## Mo6Ta2Ti in P-31m
GGA-PBEsol results
volume per atom: 15.8 A^3/atom

## Co3In in Pm-3m
GGA-PBEsol results
volume per atom: 12.6 A^3/atom